Ag2TeS [Cmc21] by MACE-MPA-0 (machine-learned potential) (remark: without LO-TO splitting) -> highest phonon wavenumber at q = 0 (without LO–TO splitting) 249 cm⁻¹
NiPt₂Co₂ [Imm2] by EAM (force field) -> Hill shear modulus 55.61 GPa, isotropic Young's modulus in the Voigt–Reuss–Hill (VRH) scheme 152.8 GPa, Voigt-Reuss-Hill Poisson ratio ν_VRH 0.374, vL (polycrystal) 4.280 km/s, speed of sound (shear waves, polycrystal) 1.921 km/s, θD from elastic constants 278.1 K
Sb2InSn [P4/mmm], -2% biaxial strain in the (001) plane by PBEsol (remark: doubtful: the k-mesh, or the interpolation on it, may be too coarse) -> DOS within ~0.2 eV of EF 0.486 states/eV per atom, mean carrier speed at the Fermi energy 9.071 10⁵ m/s
α-CdUO₄ by r2SCAN -> lattice parameter along the a axis 3.850 Å, lattice constant c 17.64 Å, density ρ 9.117 g/cm^3, mean nearest-neighbour (NN) spacing 2.158 Å, shortest center-to-vertex distance in the U coordination polyhedron 1.990 Å, maximum first-shell bond length around uranium 2.281 Å; vs lab value: a = 3.864, c = 17.46 Å (α, powder diffraction)